Calculated properties

| Formula | Space group | System | lab value | Functional | Remark | Formation energy [eV per atom] |
|---|---|---|---|---|---|---|
| NbAs (niobium arsenide) | I41md | - | - | PET-OMat-S (machine-learned potential) | - | -0.66 |
| ordered Hf0.6Ti0.4N | C2/m | - | - | PBE | - | -1.66 |
| B27 TiSi | - | - | formation enthalpy -39.2 kcal/mol (orthorhombic) | PBE | doubtful: it includes the strain energy of another functional's geometry | -0.77 |
| RuIr2NiSi8 (ruthenium iridium nickel silicide) | Cmmm | - | - | PET-OMat-S (machine-learned potential) | - | -0.42 |
| Lu2MgS4 thiospinel | - | - | - | PBEsol | - | -1.93 |
| epsilon-GaSe | - | two-dimensional structure, 1 ML | - | LDA | doubtful: it includes the strain energy of another functional's geometry | -0.52 |
| Mo3Al3Si2Ge | C2 | - | - | PBE | - | -0.34 |
| InGa2N3 (indium gallium nitride) | Cmc21 | - | - | WC | doubtful: it includes the strain energy of another functional's geometry | -0.52 |
| ordered In0.5Ga0.5Sb | Pmn21 | - | - | PET-OMat-S (machine-learned potential) | - | -0.12 |
| Al3As2Sb | I-4m2 | - | - | PBE | - | -0.35 |
| B2CTe | P3m1 | - | - | rev-vdW-DF2 | - | 0.79 |
| ordered W0.5Mo0.5Te2 | Pmmn | - | - | r²SCAN | doubtful: it includes the strain energy of another functional's geometry | -0.19 |
| HfNb2C3 | C2/m | - | - | PBE | - | -0.76 |
| α-quartz GeO2 | - | - | formation enthalpy -131.7 kcal/mol (quartz type) | SCAN | doubtful: it includes the strain energy of another functional's geometry | -1.74 |
| YO | Fm-3m | - | - | LDA | doubtful: it includes the strain energy of another functional's geometry | -3.28 |
| ordered Sn0.5Si0.25Ge0.25O2 | C2 | - | - | PBEsol | - | -1.78 |